{"compound": "Ti4AlSnC2", "space_group": "P-6m2, No. 187", "system": "neutral antisite Ti on the Sn sublattice, 32-atom cell, μi = μi(pure element)", "method": "HSE06", "remark": "doubtful: it includes the strain energy of another functional's geometry", "ΔEf [eV]": 1.1}
{"compound": "Ca2GaAl2", "space_group": "C2/m", "system": "neutral Al vacancy (4-fold site), 30-atom cell, from the pure elements", "method": "r²SCAN", "ΔEf [eV]": 1.3}
{"compound": "Ti4RuCoCu2", "space_group": "P4mm", "system": "neutral Co-on-Ti antisite (next to 1 Co, 5 Cu and 8 Ti), 32-atom cell, from the pure elements", "method": "PBEsol", "ΔEf [eV]": 0.6}
{"compound": "Pt5PbSi", "space_group": "P4/mmm, No. 123", "system": "neutral Pb interstitial, 28-atom cell, μi = μi(pure element)", "method": "LDA", "remark": "doubtful: it includes the strain energy of another functional's geometry", "ΔEf [eV]": 3.0}
{"compound": "Hf2Ti4In3", "space_group": "C2/m, No. 12", "system": "neutral O interstitial, 27-atom cell, μi = μi(pure element)", "method": "PBEsol", "ΔEf [eV]": -4.6}
{"compound": "HfPt8", "space_group": "I4/mmm, No. 139", "system": "neutral Pt-site vacancy (next to 2 Hf and 10 Pt), supercell of 27 atoms, under platinum-rich conditions", "method": "MACE-MPA-0 (machine-learned potential)", "ΔEf [eV]": 1.2}
{"compound": "Ba2Cu2HfS5", "space_group": "C2/m", "system": "neutral S vacancy (next to 2 Cu), 30-atom cell, from the pure elements", "method": "PBEsol", "remark": "doubtful", "ΔEf [eV]": 3.3}
{"compound": "La2RhNi3Si4", "space_group": "P-4m2, No. 115", "system": "neutral O interstitial, 30-atom cell, μi = μi(pure element)", "method": "GAM", "remark": "doubtful: it includes the strain energy of another functional's geometry", "ΔEf [eV]": -2.2}
{"compound": "Zn5Se3Te2", "space_group": "R3m", "system": "neutral Zn vacancy (site 5 of 5), 40-atom cell, from the pure elements", "method": "r²SCAN+SOC", "remark": "doubtful: it includes the strain energy of another functional's geometry", "ΔEf [eV]": 2.7}
{"compound": "Zn3Al2Sn3N8", "space_group": "Pm", "system": "neutral Al vacancy (site 2 of 2), 32-atom cell, from the pure elements", "method": "PBEsol", "ΔEf [eV]": 6.4}
{"compound": "In6N5As", "space_group": "Cm", "system": "neutral In vacancy (site 1 of 4), 36-atom cell, from the pure elements", "method": "HSE06", "remark": "doubtful: it includes the strain energy of another functional's geometry", "ΔEf [eV]": 2.9}
{"compound": "TaCo2Ni", "space_group": "P4/mmm, No. 123", "system": "neutral Ni-site vacancy, 32-atom cell, μi = μi(pure element)", "method": "r²SCAN+rVV10", "remark": "doubtful: it includes the strain energy of another functional's geometry", "ΔEf [eV]": 2.7}
{"compound": "WPdNi4", "space_group": "F-43m, No. 216", "system": "neutral antisite Ni on the Pd sublattice, 24-atom cell, μi = μi(pure element)", "method": "r²SCAN", "ΔEf [eV]": 0.5}
{"compound": "Hf4ZnN2", "space_group": "P21/m, No. 11", "system": "neutral N interstitial, 28-atom cell, μi = μi(pure element)", "method": "PET-OMat-S (machine-learned potential)", "ΔEf [eV]": -1.4}
{"compound": "HfZr2Pd", "space_group": "P4/mmm, No. 123", "system": "neutral Hf interstitial, 32-atom cell, μi = μi(pure element)", "method": "r²SCAN+SOC", "remark": "doubtful: it includes the strain energy of another functional's geometry", "ΔEf [eV]": 3.9}
{"compound": "MnCu2O5", "space_group": "C2/m, No. 12", "system": "neutral O-site vacancy (2-fold site), 32-atom cell, μi = μi(pure element)", "method": "vdW-DF2", "remark": "doubtful: it includes the strain energy of another functional's geometry", "ΔEf [eV]": 3.0}